Simulation summary

We ran r2SCAN+rVV10 with HSE06 band edges on I41/amd ZrSiO4(100) on R-3m CuInO2(01-12) and found that its valence offset (film less substrate) is -2.32 eV and its conduction offset (film less substrate) is 2.48 eV.
When a cubic Mg₃NF₃(100)/trigonal CaMg₂N₂(0001) heterostructure is calculated with r2SCAN+rVV10 with HSE06 band edges, the valence offset (film less substrate) is -1.67 eV and the conduction offset (film less substrate) is 0.506 eV.
We ran r2SCAN+rVV10 with HSE06 band edges on a cubic LiF(100)/tetragonal LaCuOSe(102) heterostructure and found that its valence offset (film less substrate) is -5.38 eV and its conduction offset (film less substrate) is 3.85 eV.
We ran r2SCAN+rVV10 with HSE06 band edges on a cubic MgO(100)/tetragonal Sr₄P₂O(001) heterostructure and found that its valence offset (film less substrate) is -2.76 eV and its conduction offset (film less substrate) is 2.02 eV.
When a rhombohedral MgAl₂Se₄(0001)/rhombohedral YOF(0001) heterostructure is calculated with r2SCAN+rVV10 with HSE06 band edges, the valence offset (film less substrate) is 1.98 eV and the conduction offset (film less substrate) is -2.72 eV.
When an orthorhombic PbZrO₃(001)/monoclinic Ga₂O₃(100) heterostructure is calculated with r2SCAN+rVV10 with HSE06 band edges, the valence offset (film less substrate) is 1.26 eV and the conduction offset (film less substrate) is 0.628 eV.
We ran r2SCAN+rVV10 with HSE06 band edges on a monoclinic GdTaO₄(001)/tetragonal Cu₂ZnSnS₄(100) heterostructure (remark: 4f levels left out) and found that its valence offset (film less substrate) is -2.44 eV and its conduction offset (film less substrate) is 1.83 eV.
We ran r2SCAN+rVV10 with HSE06 band edges on a monoclinic Ta₂O₅(111)/rhombohedral GaF₃(011̄2) heterostructure and found that its valence offset (film less substrate) is 3.06 eV and its conduction offset (film less substrate) is -0.0107 eV.
We ran r2SCAN+rVV10 with HSE06 band edges on an orthorhombic CaTiO₃(010)/cubic AlP(100) heterostructure, coincidence cell 2 and found that its valence offset (film less substrate) is -2.71 eV and its conduction offset (film less substrate) is -1.05 eV.
When Fm-3m SrF2(111) on P42/nmc ZrO2(101) is calculated with r2SCAN+rVV10 with HSE06 band edges, the valence offset (film less substrate) is -2.36 eV and the conduction offset (film less substrate) is 1.02 eV.
We ran r2SCAN+rVV10 with HSE06 band edges on Pnma Mg2SiO4(100) on P42/mmc PtS(110) and found that its valence offset (film less substrate) is -3.20 eV and its conduction offset (film less substrate) is 2.01 eV.
When a tetragonal LaOF(001)/cubic SrTiO₃(100) heterostructure is calculated with r2SCAN+rVV10 with HSE06 band edges, the valence offset (film less substrate) is 0.635 eV and the conduction offset (film less substrate) is 3.69 eV.